{"formula": "amorphous In-Ga-Zn oxide (In:Ga:Zn = 1:1:4)", "case": "Zn atom (with a share of the trapped electrons; neighbours O at 2.04, 2.05 and 2.11 Å; nearest metal Zn at 2.58 Å; 1.67 Å from the defect) at an O vacancy (charge 0; the missing O was bonded to 3 Zn; nearest metals Zn at 1.6 Å, Zn at 1.7 Å, Zn at 2.1 Å, Zn at 3.0 Å and Zn at 3.0 Å)", "xc": "LAK on r2SCAN geometries", "remark": "such values missed their lab check; a learned potential made the glass", "quadrupole coupling C_Q of ⁶⁷Zn [MHz]": -10.6, "field-gradient asymmetry η": 0.33}
{"formula": "Ga2O3 (amorphous)", "case": "Ga atom (bonded to 4 O; 3.57 Å from the defect) at an O vacancy (charge +2; the missing O was bonded to 3 Ga; nearest metals Ga at 2.2 Å, Ga at 2.5 Å, Ga at 2.5 Å, Ga at 3.0 Å and Ga at 3.6 Å)", "xc": "DFT (r2SCAN)", "remark": "such values missed their lab check; a learned potential made the glass", "quadrupole coupling C_Q of ⁷¹Ga [MHz]": 19.2, "field-gradient asymmetry η": 0.89}
{"formula": "HfN", "sg": "Fm-3m", "case": "free-standing 0.23 nm thick (100) film, 1 atomic layer, 300 K, current along [011]", "xc": "RPBE on rescaled r2SCAN geometries", "remark": "not checked against measurements; functionals differ widely on its moments", "ballistic conductance per width (Fermi level shifted by -0.2 eV) [G₀/nm]": 2.77, "ballistic conductance per width (Fermi level shifted by -0.1 eV) [G₀/nm]": 3.22, "ballistic conductance per width (Fermi level shifted by +0.1 eV) [G₀/nm]": 3.53, "ballistic conductance per width (Fermi level shifted by +0.2 eV) [G₀/nm]": 3.66}
{"formula": "ZrO2:Ga (Pca2₁, 6.25% cation-site substitution, 1.56% of O sites vacant for charge balance)", "case": "ε = 0% (biaxial), (111) film, Zr30Ga2O63 SQS supercell, uniform P reversal, oxygen moving across the cation planes via a Pbcm structure", "xc": "r2SCAN+rVV10", "remark": "this method missed its lab check; real films switch at far lower fields", "intrinsic coercive field from the path's steepest slope (forward) [MV/cm]": 14.5, "intrinsic coercive field from the path's steepest slope (backward) [MV/cm]": 13.3}
{"formula": "(10-10) surface of GaN with one NH2 group on each outermost gallium atom and one hydrogen atom on each outermost nitrogen atom", "case": "reaction N-H* + AlMe3 → N-AlMe2* + CH4 (first ligand exchange), calculated in a cell of 0.99 square nanometers", "xc": "HSE06-D3(BJ)//r2SCAN+rVV10", "remark": "not checked against measurements", "adsorption energy before reaction (negative if bound) [eV]": -1.63, "reaction energy (from the separated reactants to the separated products) [eV]": -2.14, "reaction energy (from the separated reactants to the separated products, at the best site found) [eV]": -2.63, "reaction energy (from the separated reactants to the adsorbed products, before desorption) [eV]": -2.32, "desorption energy of the gaseous product [eV]": 0.18}
{"formula": "(0001)-oriented hexagonal La2O3 with a hydroxylated surface carrying 10.0 OH sites per nm²", "case": "Ta atom (in Cl4Ta; bonded to 4 Cl, and to O of the surface) of the adsorbed product of the step O-H* + TaCl5 → O-TaCl4* + HCl, at a coverage of 0.83/nm²", "xc": "HSE06 ΔSCF on r2SCAN+rVV10 geometries", "remark": "its lab check passed, but had no case like this; one of several forms of this termination; the surface is metastable, as it has a lower form; its calibration, in a metal, may not carry over; the product may have lower forms; a little less sure, as it converged slowly; less sure for a transition metal in a compound", "core-level Ta 4f7/2 binding energy (from the vacuum level of the adsorbate-free surface, calibrated to one measured line) [eV]": 31.12}
{"formula": "β-trisilicon tetranitride", "case": "C–C defect pair (C(Si)–C(Si)), net magnetization 0 μB (q = -2), 1 μB (q = -3), metastable geometry for q = -2", "xc": "DFT (r2SCAN)", "remark": "it has rearranged away from the named sites; one charge is never the lowest (negative U); such values missed their lab check", "relaxation energy (charge -2, from the geometry of charge -3) [eV]": 1.23, "relaxation energy (charge -3, from the geometry of charge -2) [eV]": 2.31}
{"formula": "interstitial-type H defect near the boundary of non-crystalline ZrO2 on non-crystalline Al2O3", "case": "site in a-Al2O3 at 1.4 Å from interface no. 2, bound to 1 O in the +1 state and to 1 Zr in the -1 state", "xc": "hybrid DFT (HSE06)", "remark": "one site in one model; a metastable level; includes a wider rearrangement of the stack; the H stays a proton, with its electrons on the stack's own atoms; its depth differs with its charge; this method missed its lab check; includes rebonding", "vertical level above valence band of amorphous ZrO2 (charge 0 to +1) [eV]": 3.38, "relaxation energy after the vertical transition (charge 0 to +1) [eV]": 1.46, "mass-weighted displacement ΔQ between the charge states (+1/0) [amu^½ Å]": 13.7}